Calculations on the reaction OctSH → C8H17S* + H* (by C-H scission; OctSH = 1-octanethiol) on bare Mo(110) slab (1.54 nm² cell, gas at 10 Pa) with transition-state theory on r²SCAN+rVV10 (remark: this method missed its lab check on sticking probabilities; assumes that the H is carried off; with estimated vibrations) yield a log10 of the net rate per site in s⁻¹, ignoring competing reactions (150 °C) of 3.8, a log10 of the net rate per site in s⁻¹, ignoring competing reactions (250 °C) of 4.3, a log10 of the net rate per site in s⁻¹, ignoring competing reactions (350 °C) of 4.2 and a log10 of the net rate per site in s⁻¹, ignoring competing reactions (450 °C) of 4.2.
Calculations on the aqueous oxidation of the Ge-H bond of Ge(SiH3)F2-H (a cluster model of SiGe) by peracetic acid (3 further explicit waters, etchant at 1 mol/L, multistep oxidation) with LC-ωPBE-D3(BJ)/SMD//B3LYP-D4 (remark: this method missed its lab check; in ωB97M-V/SMD it lies below a neighboring minimum, so is no barrier from that side) yield a Gibbs energy of the first transition state relative to the separated reactants (Ge-O forms and H transfer, 25 °C) of 30.6 kJ/mol.
With HSE06 on r²SCAN geometries, we obtain for a Ga atom (bonded to 4 O; 3.84 Å from the defect) at an O vacancy (charge +2; the missing O was bonded to 3 Ga; nearest metals Ga at 2.1 Å, Ga at 2.4 Å, Ga at 3.0 Å, Ga at 3.2 Å and Ga at 3.5 Å) in amorphous Ga2O3 (remark: such values missed their lab check; a learned potential made the glass; the structure isn't a minimum in HSE06; includes a lasting rearrangement of the glass) a quadrupole coupling C_Q of ⁷¹Ga of 33.9 MHz.
With r²SCAN+rVV10, we obtain for a full inhibitor layer of benzoic acid (bound by PhCOOH → C7H5O2* + ½ H2) on bare Ru(0001) slab (1.57 nm² cell, 1.9 molecules per nm²) a work function of 4.11 eV.